{"compound": "NiPd2Sn", "space_group": "Fm-3m", "system": "at the lattice parameters of Pd2AgSn", "method": "LDA", "electronic DOS in a window of about ±0.2 eV centered on the Fermi energy [states/eV per atom]": 0.691, "⟨v_F⟩ [10⁵ m/s]": 5.142, "maximum local spin moment [Bohr magnetons]": 0.000}
{"compound": "GaHfIn2", "space_group": "I-4m2", "system": "at the lattice parameters of HfIn2Al", "method": "HSE06", "electronic DOS in a window of about ±0.2 eV centered on the Fermi energy [states/eV per atom]": 0.266, "⟨v_F⟩ [10⁵ m/s]": 8.602}
{"compound": "Ag3AuLa2Si4", "space_group": "C222", "method": "BEEF-vdW", "electronic DOS in a window of about ±0.2 eV centered on the Fermi energy [states/eV per atom]": 0.270}
{"compound": "TiHf4", "space_group": "R-3m", "system": "on the lattice of TiTa4", "method": "TASK", "electronic DOS in a window of about ±0.2 eV centered on the Fermi energy [states/eV per atom]": 1.365}
{"compound": "AuScZn2", "space_group": "Fm-3m", "method": "optB88-vdW", "electronic DOS in a window of about ±0.2 eV centered on the Fermi energy [states/eV per atom]": 0.304, "⟨v_F⟩ [10⁵ m/s]": 6.514}
{"compound": "PdSi2YZn", "space_group": "I-4m2", "method": "r2SCAN", "electronic DOS in a window of about ±0.2 eV centered on the Fermi energy [states/eV per atom]": 0.194, "free-carrier plasma energy averaged over all directions [eV]": 4.480, "free-carrier plasma energy in the ab plane [eV]": 4.649, "c-axis Drude plasma frequency [eV]": 4.121, "mean ρ_0 × λ over crystal directions [10⁻¹⁶ Ω m²]": 20.58, "in-plane ρ_0 × λ (⊥ c) [10⁻¹⁶ Ω m²]": 20.24}
{"compound": "Fe2Al3", "space_group": "P-3m1", "system": "on the lattice of Fe2Ga3", "method": "PBEsol", "electronic DOS in a window of about ±0.2 eV centered on the Fermi energy [states/eV per atom]": 0.842, "DOS spin polarization near E_F [%]": -53.84, "maximum local spin moment [Bohr magnetons]": 1.735}
{"compound": "NPdZn3", "space_group": "Pm-3m", "system": "at the lattice parameters of PdCu3N", "method": "r2SCAN+rVV10", "electronic DOS in a window of about ±0.2 eV centered on the Fermi energy [states/eV per atom]": 0.309}
{"compound": "RuTaVW", "space_group": "P4mm", "method": "HSEsol", "electronic DOS in a window of about ±0.2 eV centered on the Fermi energy [states/eV per atom]": 0.270, "⟨v_F⟩ [10⁵ m/s]": 4.335}
{"compound": "Ru5V", "space_group": "Cmmm", "system": "at the lattice parameters of VNi5", "method": "HISS", "electronic DOS in a window of about ±0.2 eV centered on the Fermi energy [states/eV per atom]": 0.595}
{"compound": "Ta5W2", "space_group": "R-3m", "method": "r2SCAN+D3(BJ)-ATM", "electronic DOS in a window of about ±0.2 eV centered on the Fermi energy [states/eV per atom]": 0.910}
{"compound": "GaHfIr", "space_group": "F-43m", "system": "at the lattice parameters of HfIrSn", "method": "PBEsol", "electronic DOS in a window of about ±0.2 eV centered on the Fermi energy [states/eV per atom]": 1.677, "⟨v_F⟩ [10⁵ m/s]": 2.113}
{"compound": "As3GaIn3N", "space_group": "Amm2", "method": "HSE06", "electronic DOS in a window of about ±0.2 eV centered on the Fermi energy [states/eV per atom]": 0.123}
{"compound": "Al3Cu2PdSc2Zr", "space_group": "Amm2", "method": "PBEsol", "electronic DOS in a window of about ±0.2 eV centered on the Fermi energy [states/eV per atom]": 0.629}
{"compound": "AuIn2SbSn2", "space_group": "R-3m", "method": "PBEsol", "electronic DOS in a window of about ±0.2 eV centered on the Fermi energy [states/eV per atom]": 0.398, "free-carrier plasma energy averaged over all directions [eV]": 7.632, "free-carrier plasma energy in the ab plane [eV]": 8.039, "c-axis Drude plasma frequency [eV]": 6.744, "mean ρ_0 × λ over crystal directions [10⁻¹⁶ Ω m²]": 9.844, "in-plane ρ_0 × λ (⊥ c) [10⁻¹⁶ Ω m²]": 9.275}
{"compound": "Au3GaSr2", "space_group": "Pmm2", "method": "HSE06", "electronic DOS in a window of about ±0.2 eV centered on the Fermi energy [states/eV per atom]": 0.457}